Computed values

Ca2W3O8 (Cm) by r²SCAN+U+SOC -> undoped carriers of each sign (900 K) 3e+16 per cm³
AgSnO(PO4) (C2/c) by r²SCAN (remark: without LO-TO splitting) -> highest zone-center phonon frequency 1038 cm⁻¹
RuNiY2O6 (P2_1/c), T = 600 K by r²SCAN+U -> lattice thermal conductivity 3.4 W/(m K), isotopically pure lattice thermal conductivity 3.4 W/(m K), lattice thermal conductivity in 100 nm grains 2.8 W/(m K), lattice thermal diffusivity 0.99 mm²/s, isochoric heat capacity 3.44 MJ/(m³ K), heat capacity weighted anharmonic linewidth percent of frequency 4.2
Ni4Hf3Sb2As2 (I-42m), T = 300 K by r²SCAN -> lattice thermal conductivity within one 100 nm grain (a) 3.9 W/(m K), lattice thermal conductivity within one 100 nm grain (b) 3.9 W/(m K), lattice thermal conductivity within one 100 nm grain (c) 3.4 W/(m K)
HfMnSr2S5 (Cmc2_1), T = 600 K by r²SCAN -> median speed (heat carriers along the best direction) 1.5 km/s, median lifetime (heat carriers along the best direction) 2.1 ps
MnCu4Sn (F-43m) by r²SCAN -> mean phonon frequency (Mn) 131 cm-1, mean phonon frequency (Cu) 162 cm-1, mean phonon frequency (Sn) 111 cm-1
V2Zn3TeO10 (P2_1/c) by HSE -> electronic permittivity 3.76, refractive index 1.94, birefringence 0.143, reflectance below the gap 0.102, electronic polarisability 24.8 Å³ per formula unit
Ba5Zn2(BO3)4F2 (C2/c), holes by r²SCAN+SOC (remark: The holes are so heavy that they may hop rather than move in bands, which the calculation assumes) -> Seebeck coefficient at 300 K (doping 1e+18 per cm³) 714 μV/K, Seebeck coefficient at 300 K (doping 1e+19 per cm³) 515 μV/K, Seebeck coefficient at 300 K (doping 1e+20 per cm³) 317 μV/K, Seebeck coefficient at 300 K (doping 1e+21 per cm³) 114 μV/K
ZnS2O6F2 (P-3) by r²SCAN+rVV10 -> mean phonon frequency (Zn) 167 cm-1, mean phonon frequency (S) 693 cm-1, mean phonon frequency (O) 528 cm-1, mean phonon frequency (F) 362 cm-1
ordered MgSe0.75S0.25 (Pmn2_1) by r²SCAN+rVV10 -> energy above hull 29 meV/atom, cohesive energy 3.81 eV/atom, density 3.03 g/cm³
ordered WSe0.5S1.5 (Pm), T = 300 K by r²SCAN+rVV10 -> cubic forces at classical thermal displacements percent of harmonic 12, four phonon percent of heat carrying phonons scattering 2, tunnelling percent of conductivity 0.00
CaIrAsO6 (P-31c) by r²SCAN (remark: has imaginary modes) -> most imaginary phonon frequency -109 cm-1
DyO2H2Cl (P2_1/m) by r²SCAN+rVV10 and r²SCAN -> strongest infrared line 3710 cm-1, strongest infrared line's intensity 671 km/mol, total infrared intensity 2933 km/mol, highest polar longitudinal frequency 3730 cm-1
InAsSe (Pnma) by r²SCAN and r²SCAN+rVV10 -> highest polar longitudinal frequency 245 cm-1
shimazakiite-4O (Ca2B2O5) by r²SCAN -> powder d 0.07 pm/V, largest d with pump and harmonic polarised alike 0.09 pm/V, Miller ratio 0.012 pm/V
MgZn2As2O8 (P2_1/c) by r²SCAN -> formation energy -1.77 eV per atom
ordered In0.875Ga0.125P (F-43m) by r²SCAN and r²SCAN+rVV10 (remark: signs depend on the cell's orientation) -> Pockels coefficient (r41) 2.16 pm/V
AlSr3As3 (Cmce), T = 600 K by r²SCAN+rVV10 -> lattice thermal conductivity within one 100 nm grain (a) 0.82 W/(m K), lattice thermal conductivity within one 100 nm grain (b) 0.73 W/(m K), lattice thermal conductivity within one 100 nm grain (c) 0.89 W/(m K)
ZnBa3ON2 (P4/mmm) by r²SCAN -> rms displacement along one axis at 298 K (Ba) 0.102 Å, rms displacement along one axis at 298 K (Zn) 0.100 Å, rms displacement along one axis at 298 K (O) 0.148 Å, rms displacement along one axis at 298 K (N) 0.118 Å
TaCu2AgSe4 (P-42m) by HSE -> electronic permittivity 5.71, refractive index 2.39, birefringence 0.093, reflectance below the gap 0.168, electronic polarisability 28.2 Å³ per formula unit
BiSeBr (Pnma) by r²SCAN and r²SCAN+rVV10 -> static dielectric constant 33.4
Zn7Ba2F18 (P-1), T = 300 K by r²SCAN -> cubic forces at classical thermal displacements percent of harmonic 23, four phonon percent of heat carrying phonons scattering 7, tunnelling percent of conductivity 32
GaMnY3S7 (P6_3), T = 300 K by r²SCAN -> frequency below which heat is carried in 100 nm grains (50%) 48 cm-1, frequency below which heat is carried in 100 nm grains (90%) 132 cm-1
SnCdTl2Te4 (I-42m) by r²SCAN+rVV10 -> calculated least direct gap with spin-orbit coupling 0.59 eV
r-BS (R-3m) by r²SCAN+rVV10 and r²SCAN -> strongest infrared line 652 cm-1, strongest infrared line's intensity 338 km/mol, total infrared intensity 341 km/mol, highest polar longitudinal frequency 707 cm-1
Ta2NiMg2O8 (C2/c), T = 300 K by r²SCAN+U -> frequency below which heat is carried in 100 nm grains (50%) 75 cm-1, frequency below which heat is carried in 100 nm grains (90%) 337 cm-1
FeH6P3O6 (R-3) by r²SCAN+rVV10 and HSE06 -> highest polar longitudinal frequency 2508 cm-1
C3H4LiN7O (P-1) by r²SCAN+rVV10 -> mean phonon frequency (Li) 424 cm-1, mean phonon frequency (C) 918 cm-1, mean phonon frequency (O) 401 cm-1, mean phonon frequency (N) 730 cm-1, mean phonon frequency (H) 1673 cm-1
SrLaCoO4 (I4mm) by r²SCAN and r²SCAN+U (remark: signs depend on the cell's orientation) -> electrons' part of the Pockels coefficient (r13) 1.67 pm/V, electrons' part of the Pockels coefficient (r51) 1.80 pm/V, electrons' part of the Pockels coefficient (r33) 3.08 pm/V
hexagonal tungsten bronze-type AlF3 by r²SCAN -> mean linear thermal expansion at 300 K 11.1 ppm/K, mean linear thermal expansion from 300 to 1000 K 13.7 ppm/K, fully quasi harmonic thermal expansion at 300 K 11.1 ppm/K, mean Gruneisen parameter at 300 K 0.67, thermal pressure at 300 K 1.7 MPa/K, zero point swelling 1.31 % of volume
Sc2O2(SeO3) (P21/c), holes by HSE06+SOC (remark: The holes are so heavy that they may hop rather than move in bands, which the calculation assumes) -> Seebeck coefficient at 300 K (doping 1e+18 per cm³) 702 μV/K, Seebeck coefficient at 300 K (doping 1e+19 per cm³) 504 μV/K, Seebeck coefficient at 300 K (doping 1e+20 per cm³) 308 μV/K, Seebeck coefficient at 300 K (doping 1e+21 per cm³) 136 μV/K
MoDyO4Cl (C2/m), T = 300 K by r²SCAN -> cubic forces at classical thermal displacements percent of harmonic 14, four phonon percent of heat carrying phonons scattering 21, tunnelling percent of conductivity 17